Calculated properties

DFT (LDA) run on rutile TiO2 with 1 Ga for Ti and 1 interstitial Li in 8 formula units, lowest arrangement found, stress-free, space group P-1, the ideal rutile cell's axes a ≤ b (remark: the same calculation in PBEsol on the r2SCAN+rVV10 structure missed its lab check) finished: electronic contribution to the permittivity along a = 6.45, relative permittivity at optical frequencies for E ∥ b = 6.71, optical-frequency dielectric constant for E ∥ c = 7.78
DFT (LDA) run on perovskite SrTiO3, (110) film clamped to the lattice of BaSnO3, space group Cc, pseudocubic axes a ≤ b (remark: the same calculation in PBEsol on the r2SCAN+rVV10 structure missed its lab check) finished: electronic contribution to the permittivity along a = 5.62, relative permittivity at optical frequencies for E ∥ b = 5.62, optical-frequency dielectric constant for E ∥ c = 5.18
DFT-PBEsol run on anatase TiO2 supercell of 12 formula units with 2 Ti replaced by Bi and 1 O vacancy, lowest arrangement found, stress-free, space group P1, the ideal anatase cell's axes a ≤ b (remark: the same calculation in PBEsol on the r2SCAN+rVV10 structure missed its lab check; the anatase cell is partly reconstructed) finished: electronic contribution to the permittivity along a = 6.10, relative permittivity at optical frequencies for E ∥ b = 6.21, optical-frequency dielectric constant for E ∥ c = 5.83
DFT-PBEsol run on anatase TiO2 co-doped with 1 Al on Ti and 1 F on O sites per 8 formula units, lowest arrangement found, stress-free, space group Cm, the ideal anatase cell's axes a ≤ b (remark: the same calculation in PBEsol on the r2SCAN+rVV10 structure missed its lab check) finished: electronic contribution to the permittivity along a = 6.04, relative permittivity at optical frequencies for E ∥ b = 6.25, optical-frequency dielectric constant for E ∥ c = 5.58
DFT-PBEsol run on perovskite SrTiO3 with 1 C for Ti in 4 formula units, stress-free, space group P1, pseudocubic axes a ≤ b ≤ c (remark: the same calculation in PBEsol on the r2SCAN+rVV10 structure missed its lab check) finished: electronic contribution to the permittivity along a = 4.62, relative permittivity at optical frequencies for E ∥ b = 4.72, optical-frequency dielectric constant for E ∥ c = 4.79
DFT (LDA) run on perovskite CaTiO3 with 4 Sn for Ti in 8 formula units, one quasi-random cell, stress-free, space group P1, pseudocubic axes a ≤ b ≤ c (remark: the same calculation in PBEsol on the r2SCAN+rVV10 structure missed its lab check) finished: electronic contribution to the permittivity along a = 5.00, relative permittivity at optical frequencies for E ∥ b = 5.00, optical-frequency dielectric constant for E ∥ c = 5.00
DFT-PBEsol run on Sn-substituted anatase TiO2 (7 Sn on Ti sites per 8 formula units), one quasi-random cell, stress-free, space group P-42m, the ideal anatase cell's axes a ≤ b (remark: the same calculation in PBEsol on the r2SCAN+rVV10 structure missed its lab check) finished: electronic contribution to the permittivity along a = 4.39, relative permittivity at optical frequencies for E ∥ b = 4.39, optical-frequency dielectric constant for E ∥ c = 4.46
DFT (LDA) run on Ce-substituted anatase TiO2 (1 Ce on Ti sites per 8 formula units), stress-free, space group Cmm2, the ideal anatase cell's axes a ≤ b (remark: the same calculation in PBEsol on the r2SCAN+rVV10 structure missed its lab check; functionals give different space groups) finished: electronic contribution to the permittivity along a = 6.84, relative permittivity at optical frequencies for E ∥ b = 6.56, optical-frequency dielectric constant for E ∥ c = 6.12